compound & space group & system & observed & theory & remark & result \\
\hline
Sc3AlN4 & P-43m & +1.5% uniaxial strain along [110] & - & PBEsol & - & volume per atom 13 Å³/atom \\
In₄TeSeS₂ & R3m & - & - & r2SCAN & - & calculated direct gap Eg,dir 0.588 eV \\
CaFe₂Ta₂O₉ & Cmc2₁ & - & - & r2SCAN & - & net spin moment 0.0 μ_B/atom \\
BiSbSeTe₂ & Cm & -2.4% uniaxial strain along [100] & - & LDA & doubtful: the gap is so narrow that the bands may be crossed or inverted & calculated band gap 0.1 eV \\
Mg₃SeTe₂ & I4̄m2 & - & - & MACE-MPA-0 (machine-learned potential) & without LO-TO splitting & highest optical phonon frequency at Γ 273 1/cm \\
PdNi₃Si₄ & Pm & - & - & PBE & - & formation enthalpy -0.5 eV atom⁻¹ \\
Sn₅Si & P3̄m1 & - & - & PET-MAD-S 1.6 (machine-learned potential) & - & C44 19.51 GPa; VRH Poisson's ratio 0.287; theoretical Vickers hardness (Hv, empirical model) 3.292 GPa; longitudinal wave speed cL in a polycrystal 3.724 km/s; transverse elastic wave velocity in the polycrystal 2.037 km/s; Debye temperature ΘD from the average sound velocity 211.4 K \\
Ba₃Bi₂O₆ & I4/mmm & - & - & LDA & doubtful: it includes the strain energy of another functional's geometry & formation enthalpy -2.3 eV atom⁻¹ \\
InF₃ (indium fluoride) & Pm3̄m & on the lattice of ScF3 & - & BLYP & - & VRH Poisson's ratio 0.390 \\
BaSrZr₂O₆ & Pmm2 & - & - & PBEsol & - & CBM effective mass 0.57 mₑ \\
Pb₂MgWO₆ (lead magnesium tungstate) & Fm3̄m & - & Pb2MgWO6 (C2221): density 9190 kg/m³ & r2SCAN & - & density 9.407 g/cm3; mean nearest-neighbor separation 2.119 Å; unit-cell edge length a 7.976 Å; mean Pb-site bond distance (CN = 12) 2.821 Å \\
Si₅C₃Ge₂ & I4̄m2 & +1.6% biaxial strain in the (001) plane & - & PBE & - & mean density of states in a window of roughly ±0.2 eV centred on EF 0.195 states/eV per atom \\